DD-r2SCAN run on beta-Si3N4 (P63/m), Ge on N's site, on the N site with 3 Si neighbours at a mean 1.74 Å, net spin 1 μB at charge 0 and 0 μB at charge -1, in a metastable form at charge 0 (remark: one charge is never the lowest (negative U); it has rearranged away from the named sites) finished: trap level Et − Ev (-/0) = 3.14 eV, trap depth Ec − Et (-/0) = 3.81 eV
r2SCAN+rVV10 run on O in place of N at the 180° domain wall on (10-10) in wurtzite GaN, the zigzag inversion boundary IDB*, charge +1, one defect per 99 Å² of wall (remark: not checked against measurements; uncorrected for its images' field, which can attract the wall) finished: defect binding energy at the domain wall, where positive values favour binding = 0.196 eV, magnitude of ΔE between the domains on either side of the wall = 0.000 eV